According to DFT-PBEsol, an antimony substitutional on sulfur (SbS) (site 2 of 2) in PSY in Pnma (1 out of 16) has a calculated gap between filled and empty levels of 0.000 eV.
At the DFT-HSE06 level, CaSb7Te6 in Pm (short dopant–dopant distance) shows a calculated gap between filled and empty levels of 0.000 eV.
At the rVV10 level, a tellurium substitutional on selenium (TeSe) (site 2 of 3) in In4SSe3 in P-6m2 (1 out of 18) shows a calculated gap between filled and empty levels of 0.028 eV.
At the DFT-PBEsol level, a gold substitutional on nickel (AuNi) in Ge2Ni4Si2Ti3 in C2/m (1 out of 12) shows a calculated gap between filled and empty levels of 0.000 eV.
According to r²SCANh, a manganese substitutional on platinum (MnPt) in PtSiTi in Pnma (1 out of 8) (remark: doubtful) has a calculated gap between filled and empty levels of 0.113 eV.
At the DFT-PBEsol level, In2Ga2PAs3 in Fmm2 shows a calculated gap between filled and empty levels of 0.059 eV.
At the WC level, InAl3N3P in Pm shows a calculated gap between filled and empty levels of 0.000 eV.
According to GW (G0W0@HSE06), a nitrogen substitutional on oxygen (NO) (5-fold site) in strontium titanate in Imma (4.17% N-doped) has a calculated gap between filled and empty levels of 1.743 eV.